formula, symmetry, system, functional, remark, result
"HF-adsorbed a-InGaZnO4 (7.7 HF/nm², initially bare surface)", -, "reaction HF(g) → HF(surface, split or whole), 1.16 nm² cell", rev-vdW-DF2//r²SCAN+rVV10, "not checked against measurements; a rebuilt layer, which a real surface needn't reach; one patch of a glass that a learned potential made", mean reaction energy (from zero up to this coverage) -1.41 eV; mean reaction energy (from 6.0 per nm² up to this coverage) -1.19 eV
"4-atom Mo cluster on hydroxylated α-Al2O3(0001), with 15.3 bridging OH per nm²", -, unreacted with the surface, HSE06+D3(BJ)//r²SCAN+rVV10, the same calculation in r2SCAN+rVV10 missed its lab check; the flat form isn't level, energy of the heaped or upright form less the flat-lying form -0.04 eV
ZrO2, "Pca21, orthorhombic", "Ce replacing Zr, with the pure elements as reservoirs", HSE06, a hybrid suits this metal reservoir poorly; not checked against measurements, formation energy with Fermi level in mid gap 0.14 eV; most stable charge with Fermi level in mid gap 0.00 e; formation energy with Fermi level at valence band top (charge +2) -1.36 eV; formation energy with Fermi level at valence band top (charge 0) 0.14 eV; formation energy with Fermi level at valence band top (charge -1) 3.54 eV; formation energy with Fermi level at valence band top (charge -3) 14.09 eV
gaseous PO(OH)2, -, name: dihydroxooxophosphorus, binary-encounter-Bethe (BEB) theory on Hartree-Fock orbitals with an ωB97M-V threshold, not checked against measurements, "electron-impact ionization rate coefficient (Maxwellian electrons, kT = 2 eV) 9.2e-17 m³/s; electron-impact ionization rate coefficient (Maxwellian electrons, kT = 3 eV) 8e-16 m³/s; electron-impact ionization rate coefficient (Maxwellian electrons, kT = 5 eV) 6e-15 m³/s; electron-impact ionization rate coefficient (Maxwellian electrons, kT = 10 eV) 3.8e-14 m³/s"
free-standing rutile (P42/mnm) TiO2(101) slab with 4 cation layers, -, bare, r²SCAN+rVV10, not checked against measurements, surface energy (mean of both faces) 1.43 J/m²; magnitude of the difference between its faces' vacuum levels 0.00 eV
amorphous SiO2 with 4.1 OH per nm², -, "tetrakis(dimethylamido)zirconium adsorbed on a full inhibitor layer of (dimethylamino)trimethylsilane (bound by SiMe3(NMe2) + H* → SiC3H9* + C2H7N; 2.8 per nm²), 1.45 nm² cell", transition-state theory on HSE06-D3(BJ)//r²SCAN+rVV10, not checked against measurements; one patch of a glass that a learned potential made; the slab has a lower form; with estimated vibrations, Arrhenius activation energy of molecular desorption (250 °C) 0.66 eV; log10 of the rate constant of molecular desorption in s⁻¹ (150 °C) 11.2; log10 of the rate constant of molecular desorption in s⁻¹ (250 °C) 12.7
Mo, -, -, r²SCAN + SOC, not checked against measurements, product ρλ of resistivity and mean free path (constant mean free path) 6.31 ×10⁻¹⁶ Ω m²
clean Si(001)-2×1 covered by a two-atomic-layer Ge overlayer, -, "reaction PH3(g) → PH2* + H* (dissociative adsorption) at the two atoms of one dimer (bare Ge and bare Ge), 2.36 nm² cell", transition-state theory on rev-vdW-DF2//r²SCAN+rVV10, r2SCAN+rVV10 missed its lab check on barriers, "log10 of the rate constant of crossing the barrier in s⁻¹ (from the adsorbed state, 800 °C) 8.2; log10 of the rate constant of crossing the barrier in s⁻¹ (from the adsorbed state, 1000 °C) 8.8"